## Rh2CoYC (space group P4/mmm, no. 123)
r²SCAN results
formation energy from the elements: -0.34 eV/atom

## Hg2K (space group Imma, no. 74)
r²SCAN results
wavelength of the reflectance dip: 570 nm
reflectivity at the dip wavelength: 21 %

## Cs4AgSb2Cl12 (space group R-3m)
r2SCAN+rVV10 results
plasma energy: 1.09 eV
root mean square (RMS) electron velocity on the Fermi surface: 2.33 ×10⁵ m/s
ρ_0λ product: 102 ×10⁻¹⁶ Ω m²
smallest intraband plasma frequency: 0.61 eV
plasma frequency along the direction where it is highest: 1.27 eV
best-axis ρλ: 76.6 ×10⁻¹⁶ Ω m²

## SnRbI2Br (space group P2_1/m, no. 11)
r2SCAN+rVV10 results
shortest Sn–Br bond length: 2.66 Å
shortest Sn–I bond length: 2.98 Å
shortest Rb–Br bond length: 3.42 Å

## Bi4Au3La3 (space group I-43d, no. 220)
r2SCAN+rVV10 results
conduction-band effective mass: 0.21 m_0

## CuCo2FeN (space group P4/mmm, no. 123)
r²SCAN results
local magnetic moment on Fe: 2.57 μB
local magnetic moment on Co: 1.49 μB
local magnetic moment on Cu: 0.05 μB
local magnetic moment on N: 0.09 μB

## Al4CuRu3 (space group Pmmm, no. 47)
r²SCAN results
average QTAIM atomic volume of Ru: 22.9 Å³
average QTAIM atomic volume of Cu: 15.3 Å³
average QTAIM atomic volume of Al: 5.3 Å³

## RhY5Te4 (space group I4/mmm, no. 139)
r2SCAN+rVV10 results
shear modulus G: 36.2 GPa
elastic modulus: 91.7 GPa
lateral contraction ratio ν: 0.26
mass density: 6.29 g/cm³
incompressibility K: 64.7 GPa
universal anisotropy: 1.1

## PaHgLiCl6 (space group P-31c, no. 163)
r2SCAN+rVV10 results
bulk/shear modulus ratio: 2.04
longitudinal sound velocity: 1.85 km/s
v_t: 1.01 km/s
mean sound velocity v_m: 1.12 km/s
Debye characteristic temperature: 103 K
κ_ph,min: 0.21 W m-1 K-1

## 2H-molybdenum diselenide
r2SCAN+rVV10 results
bulk modulus B: 48 GPa
experiment: bulk modulus = 45.7 GPa

## Y3Zn4Al2 (space group C2/m)
r²SCAN results
ρλ figure of merit along the worst transport axis: 18.6 ×10⁻¹⁶ Ω m²

## AlIn3As4 (space group P-43m, no. 215)
r2SCAN+rVV10 results
elastic stiffness constant C11: 91.9 GPa
elastic stiffness constant C12: 50.5 GPa
elastic stiffness constant C44: 42.3 GPa